DFT results

Within PET-OMat-S (machine-learned potential), CdSiAs₂ (cadmium silicon arsenide) (Cm) is found to have a V/N of 25.8 Å^3/atom. Within rSCAN, C2H10N2OTe3W (P21/c) is found to have a hole eff. mass (directional harmonic avg.) of 1.184 m_e.